formula  symmetry  case  theory  result
CoPd2Hf  P4/mmm  -  DFT-LDA  DOS within ~0.2 eV of EF 0.794 states/eV per atom; average band velocity magnitude at EF 2.350 10⁵ m/s; spin polarisation near the Fermi level -68.13 %; highest spin moment of any atom 0.705 μ_B; magneto-crystalline anisotropy energy per atom (positive values indicate an easy axis) -0.024 meV atom⁻¹; E_MCA/V (easy axis positive) -0.278 MJ/m³
Al5W2Ta  P4/mmm  -  HSE12s  calculated E_gap 0.00 eV
AlGaB2P4  P3m1  -  r2SCAN meta-GGA  CBM effective mass 0.39 m_0
Ag3SH2  Immm  -  r2SCAN meta-GGA  ΔHf 0.20 eV/atom
CuNb7  I4/mmm  applied [001]–[100] shear of +3.6%  r2SCAN meta-GGA  DOS within ~0.2 eV of EF 1.004 states/eV per atom; strain energy Es 2.923 meV atom⁻¹; shear stress 1.437 GPa
AlMgB4  P6/mmm  -  DFT (PBEsol)  DOS within ~0.2 eV of EF 0.116 states/eV per atom
V4CrMn  P4/mmm  +1.2% biaxial strain in the (100) plane  r2SCAN meta-GGA  c-axis lattice parameter 8.953 Å; mass per unit volume 6.860 g/cm^3; average nearest-neighbour interatomic distance 2.497 Å; minimum first-shell distance around Cr 2.503 Å; distance from chromium to the furthest atom in its first coordination sphere 2.503 Å; strain perpendicular to the (100) plane -0.799 %
niobium diarsenide  C2/m  starting from the C2 structure  MACE-MPA-0 (machine-learned potential)  bulk modulus 141 GPa